| Compound | System | Functional | Remark | Core-level Mo 3d5/2 binding energy (from the Fermi level, calibrated to one measured line) [eV] | Core-level Mo 3d5/2 binding-energy shift (relative to the substrate's own line) [eV] |
|---|---|---|---|---|---|
| p(2×1)-O/Mo(110) (0.5 ML, threefold hollow) | surface Mo atom (bonded to 2 O and 10 Mo, and to N of the adsorbate; 1.0 Å below the adsorbate-free surface's top heavy atom) beside reacted Hf(NMe2)4 (split into C6H18HfN3 (on Mo and O) and C2H6N (on Mo)), surface concentration Γ = 0.89 nm⁻² | RPBE ΔSCF on r²SCAN+rVV10 geometries | its lab check passed, but had no case like this; other products may be lower | 228.36 | 0.46 |